DFT results

When ZnGa4P4S (R3m) (+1% biaxial strain in the (11-20) plane) is calculated with vdW-DF2, the volume per atom is 22.6 Å³/atom.